* (101̄) Nb₅As₂Se₂ surface in C2/m, monoclinic: r²SCAN (remark: on (10−1), C next to As and Nb, O to Nb) barrier to splitting gaseous CO in r2SCAN 1.38 eV, barrier to splitting adsorbed CO in r2SCAN 2.71 eV, transition-state energy for splitting CO in r2SCAN 1.38 eV, energy of CO's fragments side by side in r2SCAN -0.06 eV